Task: estimate the HSE06 + SOC result for holes in SnS [P-1].
Answer: maximum power factor divided by relaxation time at room temperature 6.5 ×10¹⁰ W/(m K² s), maximum power factor divided by relaxation time at 600 K 20 ×10¹⁰ W/(m K² s) and maximum power factor divided by relaxation time at 900 K 33 ×10¹⁰ W/(m K² s)

Q: What does r²SCAN + SOC give for holes in Ag2GeF6 [P21/c] (remark: The holes are so heavy that they may hop rather than move in bands, which the calculation assumes)?
A: The maximum power factor divided by relaxation time at room temperature is 5.9 ×10¹⁰ W/(m K² s), the maximum power factor divided by relaxation time at 600 K is 5.2 ×10¹⁰ W/(m K² s) and the maximum power factor divided by relaxation time at 900 K is 4.3 ×10¹⁰ W/(m K² s).

Q: What does HSE06 + SOC give for mobile electrons in AlBaNbO5 [C2/c, no. 15]?
A: The maximum power factor divided by relaxation time at room temperature is 25 ×10¹⁰ W/(m K² s), the maximum power factor divided by relaxation time at 600 K is 49 ×10¹⁰ W/(m K² s) and the maximum power factor divided by relaxation time at 900 K is 68 ×10¹⁰ W/(m K² s).

Task: estimate the r²SCAN + SOC result for p-type transport in Ge2P2S6 [Pc, no. 7].
Answer: maximum power factor divided by relaxation time at room temperature 9.6 ×10¹⁰ W/(m K² s), maximum power factor divided by relaxation time at 600 K 18 ×10¹⁰ W/(m K² s) and maximum power factor divided by relaxation time at 900 K 20 ×10¹⁰ W/(m K² s)

Task: estimate the r²SCAN + SOC result for mobile electrons in BaMo2O9Te [P21, no. 4] (remark: The electrons are so heavy that they may hop rather than move in bands, which the calculation assumes).
Answer: maximum power factor divided by relaxation time at room temperature 10 ×10¹⁰ W/(m K² s), maximum power factor divided by relaxation time at 600 K 9.7 ×10¹⁰ W/(m K² s) and maximum power factor divided by relaxation time at 900 K 8.0 ×10¹⁰ W/(m K² s)

Task: estimate the HSE06 + SOC result for p-type transport in Cr2MoSi6 [C222, no. 21].
Answer: maximum S²σ/τ at room temperature for abs(S) ≥ 100 μV/K 7.9 ×10¹⁰ W/(m K² s)

Q: What does HSE06 + SOC give for holes in Cu2HgGeSeS3 [Cm]?
A: The maximum S²σ/τ at room temperature for abs(S) ≥ 100 μV/K is 13 ×10¹⁰ W/(m K² s).

Q: What does HSE06 + SOC give for p-type transport in BiLa3O3 [C2/m, no. 12]?
A: The maximum power factor divided by relaxation time at room temperature is 16 ×10¹⁰ W/(m K² s), the maximum power factor divided by relaxation time at 600 K is 41 ×10¹⁰ W/(m K² s) and the maximum power factor divided by relaxation time at 900 K is 59 ×10¹⁰ W/(m K² s).

Task: estimate the r²SCAN + SOC result for p-type transport in CdGa4Sb4Se [R3m, no. 160] (remark: The undoped crystal's own electrons and holes change the coefficient by 10 μV/K or more up to 10¹⁸ per cm³ at 600 K and up to 10¹⁹ at 900 K, and the second set's often at heavier doping and lower temperature too. Those values, of which some even have their sign reversed, hang on the gap, and on giving electrons and holes the same relaxation time. r2SCAN usually makes a gap too narrow. HSE06 gives these bands a gap of 0.60 eV).
Answer: maximum S²σ/τ at room temperature for abs(S) ≥ 100 μV/K 2.1 ×10¹⁰ W/(m K² s), maximum S²σ/τ at 600 K for abs(S) ≥ 100 μV/K 4.7 ×10¹⁰ W/(m K² s) and maximum S²σ/τ at 900 K for abs(S) ≥ 100 μV/K 16 ×10¹⁰ W/(m K² s)

Task: estimate the r²SCAN + SOC result for mobile electrons in GeInO6Ta [P-31c, no. 163].
Answer: maximum power factor divided by relaxation time at room temperature 8.3 ×10¹⁰ W/(m K² s), maximum power factor divided by relaxation time at 600 K 26 ×10¹⁰ W/(m K² s) and maximum power factor divided by relaxation time at 900 K 40 ×10¹⁰ W/(m K² s)

Task: estimate the r²SCAN + SOC result for p-type transport in CaLu2O4 [Fd-3m, no. 227] (remark: The holes are so heavy that they may hop rather than move in bands, which the calculation assumes).
Answer: maximum power factor divided by relaxation time at room temperature 10 ×10¹⁰ W/(m K² s), maximum power factor divided by relaxation time at 600 K 15 ×10¹⁰ W/(m K² s) and maximum power factor divided by relaxation time at 900 K 16 ×10¹⁰ W/(m K² s)

Q: What does HSE06 + SOC give for mobile electrons in 4H-CSi [P63mc, no. 186]?
A: The maximum S²σ/τ at room temperature for abs(S) ≥ 100 μV/K is 9.0 ×10¹⁰ W/(m K² s) and the maximum S²σ/τ at 600 K for abs(S) ≥ 100 μV/K is 45 ×10¹⁰ W/(m K² s).